Simulation summary

Calculations on a two-dimensional crystal of GaTe (-0.5% biaxial strain in its plane) with DFT (LDA) yield an electron affinity of 3.55 eV. With DFT-PBE, we obtain for a two-dimensional crystal of HfNBr an electron affinity of 4.05 eV. Calculations on a two-dimensional crystal of ZnO with DFT-PBEsol yield an electron affinity of 3.70 eV. With DFT (LDA), we obtain for a two-dimensional crystal of ordered WS1.5Se0.5 (+3% uniaxial strain along a shortest lattice vector, other dimensions held) (remark: doubtful) an electron affinity of 3.94 eV.